Simulation summary

IrSi in Pnma, vacancy-mediated Si self-diffusion jump, jump distance 3.61 Å, fractional displacement (0.14, -0.5, -0.5)
functional: r2SCAN + a wind-force scattering model
remark: this method missed its lab check; the crystal distorts easily, so it may depend on the cell; may depend on the cell's size; its sign is often wrong in transition metals
electron-wind coefficient K, the wind's effective charge times the resistivity (negative if pushed along the electron flow) (current along the jump): 277 μΩ cm
electron-wind coefficient K, the wind's effective charge times the resistivity (negative if pushed along the electron flow) (current along b): 46 μΩ cm
electron-wind coefficient K, the wind's effective charge times the resistivity (negative if pushed along the electron flow) (current along c): 362 μΩ cm

RhCl(CO)2 + Al → Rh(CO)2 + AlCl reaction with all species adsorbed on Rh(211)
functional: optB88-vdW//rev-vdW-DF2
remark: the same calculation in rev-vdW-DF2 missed its lab check; a lower path, on which other bonds change too, may exist
activation barrier from the separately adsorbed reactants: 0.19 eV

aqueous [NiF3(H2O)3]⁻ ion, octahedral, spin multiplicity 3
functional: B3LYP-D4/C-PCM with no outer waters
shortest bond length from Ni to F: 1.985 Å
longest bond length from Ni to F: 2.005 Å
shortest bond length from Ni to water: 2.155 Å
longest bond length from Ni to water: 2.183 Å

Hf0.5Zr0.5O2 (Pbcn, SG 60) with cobalt at 3.12% of cation sites, charge neutrality being kept by oxygen vacancies at 1.56% of oxygen sites, zero pressure, one Zr16Hf15CoO63 SQS
functional: r2SCAN+rVV10
effective coordination number of Co: 4.7
mean bond length of Co: 2.050 Å
effective coordination number of Hf: 5.8
mean bond length of Hf: 2.081 Å
effective coordination number of Zr: 5.6
mean bond length of Zr: 2.089 Å

CdTe in F-43m, Br substituting for Te at the (111) coherent twin boundary, rotational twin, defect charge q = +1
functional: r²SCAN
Bader charge of Br (on the site nearest the fault plane): -0.62 e
distance from Br to its nearest atom (on the site nearest the fault plane): 2.984 Å
Bader charge of Br (far from the fault): -0.62 e
distance from Br to its nearest atom (far from the fault): 2.986 Å

bare Cu(100), reaction HfCl4 → HfCl3* + Cl* at a full inhibitor layer of (dimethylamino)trimethylsilane (bound by SiMe3(NMe2) → SiC5H14N* + ½ H2; 2.0 per nm²), less one molecule per cell,, 1.01 nm² cell
functional: rev-vdW-DF2//r2SCAN+rVV10
remark: not checked against measurements
transition-state energy (relative to the separated reactants): -1.03 eV
activation barrier (from the adsorbed state): 0.29 eV
shift of the transition-state energy by the inhibitor (inhibited less uninhibited surface, each at its best site): -0.22 eV
reaction energy (from the separated reactants to the adsorbed products): -1.06 eV

Mo(CO)6/a-Si3N4 (4.3 NH2 nm⁻², 4.3 NH nm⁻²), non-dissociative adsorption, θ = 0.86 nm⁻²
functional: RPBE-D3//r2SCAN+rVV10
remark: not checked against measurements; one small patch, and a learned potential made the glass; the surface is metastable, as it has a lower form; at best metastable, as a reacted form is lower in r2SCAN+rVV10
adsorption energy (negative if bound): -0.56 eV

Pca2_1 Hf0.5Zr0.5O2 (011) slab in vacuum (8 cation layers), c is the polar axis, cation planes alternate between Hf and Zr, per 1×2 cell of 75 Å²: 1 × F⁻ addition on the positive surface, 1 × O-to-F exchange on the negative surface
functional: LDA on r2SCAN+rVV10 geometries
remark: not checked against measurements
energy of the crystal that it was cut from relative to the bulk monoclinic (P21/c) phase: 43.3 meV per cation
vacuum level at the polarization's positive face minus that at its negative face: -0.20 eV

BPSG oxide with atomic ratios B/Si = 3/14 and P/Si = 2/14 (simulation cell Si28B6P4O75), reaction P-O + NH3 → P-NH2 + H-O of one molecule with one P-O bond, initial state with the molecule next to a single representative bond, d(P–O) = 1.56 Å, ∠P–O–Si = 151°, attacked P bonded to 4 O, leaving O to 1 P + 1 Si
functional: r2SCAN+rVV10
remark: the glass is a bond-switching model
Bader charge of the attacked P: 3.76 e
Bader charge of the leaving O: -1.60 e
Bader charge of the molecule's N: -1.19 e
Bader charge of the transferred H: 0.39 e

amorphous In-Ga-Zn oxide (In:Ga:Zn = 1:1:2), O atom (bonded to 1 In, 1 Ga and 1 Zn; 2.84 Å from the defect) at interstitial H (charge -1; as a hydroxyl; nearest metals Ga at 2.5 Å, Zn at 2.8 Å, In at 2.9 Å, Ga at 3.0 Å and Zn at 3.3 Å)
functional: LAK on r2SCAN geometries
remark: such values missed their lab check; a learned potential made the glass; metals trap two of the electrons, and in HSE06 such forms are almost never as stable as charge +1; includes a lasting rearrangement of the glass
quadrupole coupling C_Q of ¹⁷O: 3.94 MHz

adsorbed cyclo-CH(O)CH2CHCHCHCH on the (10-15) surface of ruthenium
functional: rev-vdW-DF2
remark: this method missed its lab check
formation energy (against H2O(g), CH4(g) and H2(g)): 4.20 eV

(111) face of silicon whose topmost atoms each carry a single hydrogen atom, surface Si atom (bonded to H and 2 Si, and to O of the adsorbate; 0.2 Å above the adsorbate-free surface's top heavy atom) beside reacted N2O (split into N2 (with no bond to the surface) and O (on Si)), surface concentration Γ = 0.87 nm⁻²
functional: r2SCAN+rVV10
remark: other products may be lower
bond length Si-H: 1.49 Å
bond length Si-Si: 2.32 Å
bond length Si-O (to the adsorbate): 1.63 Å